DFT results

With DFT-LDA, we obtain for InGaS3 [R32, no. 155] a V/N of 19.6 Å³ per atom.